Computed values

Formula	Symmetry	System	Method	Remark	Substitution energy E$_{sub}$ [eV]
V$_{2}$Ti$_{2}$GeSi	No. 99	Hf$_{\mathrm{V}}$, 1 in 8	LDA	doubtful: it includes the strain energy of another functional's geometry	0.7
LaPtAs	P63/mmc	Ag substituting for Pt, 1 in 8	HSE06	-	1.8
ZrTaC2	R-3m	Ti substituting for Zr, 1 in 8	PBEsol	-	0.3
lanthanum platinum arsenide (La$_{2}$Pt$_{3}$As)	No. 69	P$_{\mathrm{As}}$, 1 in 6	vdW-DF2	doubtful: it includes the strain energy of another functional's geometry	-0.4
LaAuGa$_{2}$ intermetallic	No. 166	In$_{\mathrm{Ga}}$, 1 in 16	PBEsol	-	0.4
TaMo	I4/mmm	Zr substituting for Ta (8-fold site), 1 in 16	HSE06	-	0.8
magnesium cadmium zinc oxide (MgCdZnO$_{3}$)	No. 12	Ca$_{\mathrm{Mg}}$, 1 in 6	HSE06	doubtful: it includes the strain energy of another functional's geometry	-0.6
bismuth copper oxide (Bi$_{2}$CuO$_{4}$)	No. 139	In$_{\mathrm{Cu}}$, 1 in 5	r²SCAN	-	-1.1
yttrium scandium aluminum nitride (YScAl$_{2}$N$_{4}$)	No. 10	Mg$_{\mathrm{Sc}}$, 1 in 4	PBEsol	-	2.9
gray tin (Sn)	-	Be$_{\mathrm{Sn}}$, 1 in 32	PBEsol	doubtful	0.9
ZrPd2O6	P-31m	Pt substituting for Pd, 1 in 6	r2SCAN+D3(BJ)-ATM	-	-0.5
PtAg$_{3}$ intermetallic	No. 221	Lu$_{\mathrm{Pt}}$, 1 in 8	PET-MAD-S 1.6 (machine-learned potential)	-	-0.8